Calculated properties

Formula; Case; Theory; Remark; Result
gaseous Sn(allyl)Cl3; name: (allyl)trichlorotin; binary-encounter-Bethe (BEB) theory on G0W0 levels//ωB97X-D3(BJ); this method missed its lab check; peak total electron-impact ionization cross section 21.4 Å²
gaseous TaF3(OH); name: trifluoro(hydroxo)tantalum; binary-encounter-Bethe (BEB) theory on G0W0 levels//ωB97X-D3(BJ); not checked against measurements; "peak total electron-impact ionization cross section 9.81 Å²; electron energy at the peak of the ionization cross section 103 eV"
gaseous SiH(OH)2; name: hydridodihydroxosilicon; binary-encounter-Bethe (BEB) theory on G0W0 levels//ωB97X-D3(BJ); this method missed its lab check; peak total electron-impact ionization cross section 7.44 Å²
gaseous AlCl(NH2); name: amidochloroaluminium; binary-encounter-Bethe (BEB) theory on G0W0 levels//ωB97X-D3(BJ); this method missed its lab check; peak total electron-impact ionization cross section 9.51 Å²
gaseous WO2(OMe); name: methoxodioxotungsten; binary-encounter-Bethe (BEB) theory on G0W0 levels//ωB97X-D3(BJ); not checked against measurements; "peak total electron-impact ionization cross section 12.4 Å²; electron energy at the peak of the ionization cross section 86 eV"
gaseous In(EtCp)Me; name: (ethylcyclopentadienyl)(methyl)indium; binary-encounter-Bethe (BEB) theory on G0W0 levels//ωB97X-D3(BJ); this method missed its lab check; peak total electron-impact ionization cross section 26.8 Å²
gaseous BCl2(OH); name: dichloro(hydroxy)borane; binary-encounter-Bethe (BEB) theory on G0W0 levels//ωB97X-D3(BJ); this method missed its lab check; peak total electron-impact ionization cross section 9.94 Å²
gaseous SnMe3Cl; name: chlorotrimethyltin; binary-encounter-Bethe (BEB) theory on G0W0 levels//ωB97X-D3(BJ); this method missed its lab check; peak total electron-impact ionization cross section 17.3 Å²
gaseous Hf(NEtMe)3; name: tris(ethylmethylamido)hafnium; binary-encounter-Bethe (BEB) theory on G0W0 levels//ωB97X-D3(BJ); not checked against measurements; "peak total electron-impact ionization cross section 41.3 Å²; electron energy at the peak of the ionization cross section 70 eV"
gaseous Sc(NMe2)2(OH); name: bis(dimethylamido)(hydroxo)scandium; binary-encounter-Bethe (BEB) theory on Hartree-Fock orbitals with an ωB97M-V threshold; not checked against measurements; "peak total electron-impact ionization cross section 21.1 Å²; electron energy at the peak of the ionization cross section 78 eV"
gaseous LaCl3(PH3); name: trichloro(phosphine)lanthanum; binary-encounter-Bethe (BEB) theory on G0W0 levels//ωB97X-D3(BJ); not checked against measurements; "peak total electron-impact ionization cross section 21.2 Å²; electron energy at the peak of the ionization cross section 64 eV"
gaseous Cu(acac)(CNMe); name: (acetylacetonato)(methyl isocyanide)copper; binary-encounter-Bethe (BEB) theory on G0W0 levels//ωB97X-D3(BJ); not checked against measurements; "peak total electron-impact ionization cross section 27.4 Å²; electron energy at the peak of the ionization cross section 85 eV"